First-principles data

[rev-vdW-DF2] MgSnF₆ (R3̄, no. 148): magnetic moment per atom = 0.00 Bohr magnetons per atom
[DFT-PBEsol] Ti₄O₅ (I4/m, no. 87): magnetic moment per atom = 0.00 Bohr magnetons per atom
[r²SCAN+rVV10] half-Heusler HfPdSn: magnetic moment per atom = 0.00 Bohr magnetons per atom
[HSE06+D3] Cs₂Te (Pnma, no. 62): magnetic moment per atom = 0.00 Bohr magnetons per atom